Simulation summary

* gas-phase dissociative ionization e⁻ + nHexNH2 → CH3CH2CH2CH2CH2⁺ (rearranged) + CH2NH2 + 2 e⁻, parent molecule: hexylamine: ωB97M-V//ωB97X-D3(BJ) 0 K thermochemical limit for the reaction 10.27 eV
* SiC (P63mc), 4H polytype, in compression along [10-10], other stresses relaxed: PBEsol (remark: not checked against measurements) first-peak true compressive stress of the perfect crystal 64.1 GPa, compressive engineering strain at peak stress 16 %
* one Zn atom on a free-standing graphene membrane from which one C atom has been removed: rev-vdW-DF2 on r2SCAN+rVV10 geometries (remark: the same calculation in r2SCAN+rVV10 missed its lab check) maximum binding energy over all sites, relative to the free atom (positive = bound) 1.24 eV, transition-state energy for penetration relative to the free atom 0.59 eV, most favorable site energy, adatom on the perfect sheet as reference -1.11 eV, E$_{TS}$ for penetration vs. adatom on the pristine sheet 0.72 eV
* an intermediate of the gas-phase ligand exchange NiCp2 + Al(CH3)3 → Ni(CH3)Cp + Al(CH3)2Cp, triplet, with both the old and the new bonds: ωB97X-D3(BJ) r_Al–C (bond formed during the reaction) 2.17 angstrom, MBO of the Al–C bond that forms in the reaction 0.73
* amorphous GaZnO_x (Ga/Zn = 1/2), O atom (of a hydroxyl; neighbours Zn at 1.97 Å (which has 4 O), Zn at 2.01 Å (5 O), Zn at 2.05 Å (4 O); H at 0.980 Å; 0.98 Å from the defect) at interstitial H (charge +1; as a hydroxyl; nearest metals Zn at 2.3 Å, Zn at 2.4 Å, Ga at 2.5 Å, Zn at 2.5 Å and Zn at 2.6 Å): LAK ΔSCF on r2SCAN geometries (remark: a learned potential made the glass; without the cell's charged background, about 0.2 eV higher per unit of positive charge) XPS chemical shift ΔE$_{b}$ of the O 1s level relative to its mean in the defect-free film 1.87 eV
* Nb$_{2}$N (P$\bar{3}$1m, no. 162), Ni dopant on a N site (Ni$_{\mathrm{N}}$), energetically preferred inequivalent site, rich-limit μ set by the bulk elements or by vacancies forming spontaneously, secondary compounds excluded: PBEsol on r2SCAN geometries (remark: not checked against measurements) Ni impurity formation energy in the Nb-rich limit, referenced to bulk Ni 2.38 eV, Ni impurity formation energy in the N-rich limit, referenced to bulk Ni 5.60 eV
* a-C:H with 36 at.% H (modeled as C$_{96}$H$_{54}$), one Kr atom, at the migration bottleneck of one glass model, centred 1.64 Å from the nearest atom before gas insertion, tightest contact 2.14 Å from guest Kr to host H: rev-vdW-DF2 on r2SCAN+rVV10 geometries (remark: not checked against measurements; the glass is a bond-switching model) bottleneck energy of the easiest permeation path through the glass, relative to the permeant in vacuum 2.40 eV, migration barrier from the lowest-energy site to the highest saddle point on the most favorable path through the glass 2.79 eV
* W_Ga point defect close to the interface of amorphous HfO$_{2}$ on amorphous InGa$_{3}$Zn$_{2}$O$_{8}$, a-InGa$_{3}$Zn$_{2}$O$_{8}$ side of interface 1, d = 1.5 Å: HSE06 (remark: one site in one model; one charge is only metastable; the glass itself may hold the carrier; includes a wider rearrangement of the stack; this method missed its lab check) (+3/+2) charge transition level above the a-InGa$_{3}$Zn$_{2}$O$_{8}$ VBM 3.20 eV
* wurtzite GaN, Ga vacancy defect next to a H interstitial defect (Vac$_{\mathrm{Ga}}$–H$_{\mathrm{i}}$), charge -2, Cs symmetry, local vibrational mode: the 4th highest of 4, mostly of atoms other than the defect's H, in a phonon gap: r²SCAN fractional contribution to the kinetic energy of the mode from one nitrogen atom located 1.03 Å from the defect hydrogen 0.70, fraction of the mode's kinetic energy localized on the defect's H atom 0.05
* diamond-cubic Ge, substitutional Co (Co$_{\mathrm{Ge}}$), overall spin moment 1 μB when the defect charge is 0, 2 μB when it is -1: r²SCAN (remark: may be a broken-symmetry spin state; depends on the cell's size; such values missed their lab check) relaxation energy in charge state 0, from the equilibrium geometry of charge state -1 0.02 eV, Huang–Rhys factor in charge state 0, starting from the geometry of charge state -1 2.7, effective phonon energy at charge 0, 0/-1 configuration coordinate 9 meV, relaxation energy in charge state -1, from the equilibrium geometry of charge state 0 0.03 eV, Huang–Rhys factor in charge state -1, starting from the geometry of charge state 0 2.5, effective phonon energy at charge -1, 0/-1 configuration coordinate 11 meV
* Si on the Mo site at the (103)[010] symmetric tilt grain boundary in C11b MoSi$_{2}$, antisite areal density 1/0.99 nm⁻²: r²SCAN (remark: not checked against measurements) energy change on moving the solute from a substitutional site in bulk MoSi$_{2}$ to the most stable segregation site -1.28 eV
* reaction NbCp2* → Nb(Cp)* + (Cp)* on Si-terminated NbSi2(10-12): optB88-vdW//rev-vdW-DF2 (remark: the same calculation in rev-vdW-DF2 missed its lab check) reaction barrier measured from the adsorbed reactant 0.14 eV
* amorphous Al$_{2}$O$_{3}$ surface with an OH density of 7.2 nm⁻², reaction O-[C3H9Si]* + AlMe2(OiPr) → O-AlMe(OiPr)* + [C3H9Si]Me (AlMe2(OiPr) = isopropoxodimethylaluminium) at a full inhibitor layer of (dimethylamino)trimethylsilane (bound by SiMe3(NMe2) + H* → SiC3H9* + C2H7N; 2.7 per nm²), cell footprint 1.11 nm², gas pressure set to 10 Pa: transition-state theory on ωB97M-V//r2SCAN+rVV10 (remark: not checked against measurements; one patch of a glass that a learned potential made; the slab has a lower form; with estimated vibrations) log10 of the net rate per site in s⁻¹ at 150 °C, for this reaction in the absence of competing ones -7.8, log10 of the net rate per site in s⁻¹ at 250 °C, for this reaction in the absence of competing ones -7.5, log10 of the net rate per site in s⁻¹ at 350 °C, for this reaction in the absence of competing ones -7.2
* aqueous-phase complex formation step [CoF(H$_{2}$O)$_{5}$]⁺ + F⁻ ⇄ [CoF$_{2}$(H$_{2}$O)$_{4}$] + H$_{2}$O: ωB97M-V/SMD//B3LYP-D4 with no outer waters (remark: this method missed its lab check; the method's mean absolute error on like measurements is 8.1 log units) log K for binding at 25 °C 10.3, standard Gibbs free energy change for the reaction at 25 °C -58.7 kJ/mol
* amorphous indium gallium zinc oxide with an atomic ratio of In:Ga:Zn = 4:2:3, O atom (bonded to 3 In and 1 Ga; 3.86 Å from the defect) at interstitial H (charge -1; as H on metal; nearest metals In at 1.8 Å, In at 2.2 Å, Zn at 2.4 Å, In at 2.5 Å and In at 3.1 Å): r²SCAN (remark: such values missed their lab check; a learned potential made the glass; usually not the lowest form at this charge) ¹⁷O quadrupolar coupling constant C_Q 1.49 MHz, EFG asymmetry parameter η 0.85
* interstitial N$_{2}$ in an amorphous In–Ga–Zn oxide with atomic ratio In:Ga:Zn = 10:1:1, averaged over sites adjacent to voids, E$_{F}$ at the CBM, relative to N$_{2}$ gas: HISS (remark: a learned potential made the glass; not checked against measurements; without dispersion) energy required to form the defect in charge state 0 1.40 eV
* amorphous indium gallium zinc oxide with an atomic ratio of In:Ga:Zn = 2:2:1, O atom (bonded to 1 In and 2 Ga; 2.86 Å from the defect) at interstitial H (charge +1; as a hydroxyl; nearest metals Ga at 2.3 Å, Ga at 2.5 Å, Ga at 2.5 Å, In at 2.6 Å and Zn at 3.0 Å): r²SCAN (remark: not checked against measurements; a learned potential made the glass; without the cell's charged background, about 0.2 eV higher per unit of positive charge; with the core hole its sign may differ) initial-state ΔBE(O 1s) vs. the O mean in the defect-free film 0.11 eV, O 1s binding energy shift without final-state effects, relative to the same atom in the absence of the defect 0.14 eV
* free pair of neutral chromium and lanthanum atoms, lowest state found, E(AB) − E(A) − E(B): scalar-relativistic MP2 (remark: not checked against measurements) interatomic potential at 2.2 Å 0.133 eV
* Hf$_{0.5}$Zr$_{0.5}$O$_{2}$ (polar orthorhombic Pca2₁) doped with Sc on 6.25% of the cation sublattice and charge-balanced by vacancies on 1.56% of O sites, ε = -3% (biaxial), (001) film, Hf$_{15}$Zr$_{15}$Sc$_{2}$O$_{63}$ SQS supercell, uniform P reversal, oxygen moving across the cation planes via a Pbcm structure: LDA (remark: the same calculation in r2SCAN+rVV10 missed its lab check; real films switch at far lower fields) intrinsic coercive field from the maximum slope of the switching path, forward 20.1 MV/cm, intrinsic E$_{c}$ from the steepest slope of the path (backward) 19.8 MV/cm
* surface reaction SiI$_{3}$N(C(CH$_{3}$)(NCH(CH$_{3}$)$_{2}$))(CH(CH$_{3}$)$_{2}$)(ads) → SiI$_{2}$N(C(CH$_{3}$)(NCH(CH$_{3}$)$_{2}$))(CH(CH$_{3}$)$_{2}$)(ads) + I(ads) on CoSi(100) with Co/Si termination: harmonic transition-state theory on optB88-vdW//rev-vdW-DF2 (remark: the same calculation in rev-vdW-DF2 missed its lab check on barriers; only an estimate, as no saddle converged) log10 of the reverse rate coefficient in s⁻¹ per surface site at 300 °C, for unit coverages of the reacting species 4.4, common logarithm of the reaction probability per molecule striking the surface from the gas at 300 °C 0.0
* NH$_{2}$/NH-terminated β-Si$_{3}$N$_{4}$(0001) (6.0 NH$_{2}$ nm⁻², 6.0 NH nm⁻²), band of the Si-H stretch of SiH3 bonded to N (2 modes per cell) at the reacting site after the step N-H* + SiH3(NiPr2) → N-SiH3* + HNiPr2, 1.5 nm² per periodic cell: r2SCAN+rVV10 (remark: the product may have lower forms) average length of the bonds undergoing the stretching vibration 1.488 angstrom, longitudinal interatomic force constant (Cartesian IFC) of the bond 15.9 eV/Å²
* BaPd (Cmcm, no. 63), geometry optimized at the r²SCAN level, axis convention a < c < b: PBEsol (ρ₀λ)_a, constant mean free path 111 ×10⁻¹⁶ Ω m², ρ₀λ product along b (constant mean free path approximation) 101 ×10⁻¹⁶ Ω m², ρ₀λ product along c (constant mean free path approximation) 47.5 ×10⁻¹⁶ Ω m², product of bulk resistivity and electron mean free path ρ$_{0λ}$ (constant λ, conductivity averaged over directions) 75.1 ×10⁻¹⁶ Ω m²
* amorphous In-Zn oxide (In:Zn = 1:1), Zn atom (bonded to 4 O at 1.94 to 2.07 Å), defect-free, quenched sample 4: LAK on r2SCAN geometries (remark: such values missed their lab check; a learned potential made the glass) ⁶⁷Zn quadrupole coupling constant (C_Q) 13.3 MHz
* SrPdSn$_{3}$ (I4mm, no. 107), structure optimized with r2SCAN: r²SCAN (ρ₀λ)_a, constant mean free path 17.2 ×10⁻¹⁶ Ω m², ρ₀λ product along c (constant mean free path approximation) 24.6 ×10⁻¹⁶ Ω m², product of bulk resistivity and electron mean free path ρ$_{0λ}$ (constant λ, conductivity averaged over directions) 19.1 ×10⁻¹⁶ Ω m²